First-principles data

compound  system  functional  remark  result
a shorted capacitor of wurtzite Al0.67Sc0.33N (0001) on Pt(111) and under Nb-ended NbN(111)  8 cation planes thick, ordered alloy with zigzag chains of the rarer cation, fcc Pt and rock-salt NbN strained to fit the film, abrupt single-domain model  r2SCAN+rVV10  not checked against measurements; the top electrode is strained by up to 5.0%  energy difference between the polarities (polarized up minus down) 2.26 J/m²; voltage on the top electrode that makes both polarities equally stable (to first order) -1.10 V
TiN/o-HfO2/TiN stack in short circuit ((001)-oriented Pca2_1 film, Ti-terminated (111) electrodes)  8 cation planes thick, rock-salt TiN strained to fit the film, abrupt single-domain model, polarization counted from cubic fluorite, with 1/2 O removed and 1/2 F added for each outermost cation at its top interface  spin-polarized r2SCAN+rVV10 on geometries relaxed without spin  not checked against measurements  energy difference between the polarities (polarized up minus down) -0.21 J/m²
shorted metal-ferroelectric-metal structure of Pca2_1 HfO2(111) with Ru(0001) as top and bottom electrodes  6 cation planes thick, hcp Ru strained to fit the film, abrupt single-domain model, polarization counted from cubic fluorite, with 1/2 H added for each outermost cation at its top interface  PBEsol with a finer k-mesh on r2SCAN+rVV10 geometries  not checked against measurements  energy difference between the polarities (polarized up minus down) -0.16 J/m²